- zirconium titanium molybdenum germanide (ZrTi2MoGe2) [P4mm]: DFT-HSE06 calculated band gap 0.00 eV
- Ga4BAs4Sb [R3m], (11-20) surface plane, 7.9 Å film: DFT-PBEsol calculated band gap 0.73 eV
- NbPt, (100) film, about 9 Å thick, with Ti for the outermost Nb: DFT-PBEsol calculated band gap 0.00 eV
- Hf2Zr2VSe10 [C2/m], sheet, 1 layer: DFT-r2SCAN calculated band gap 0.00 eV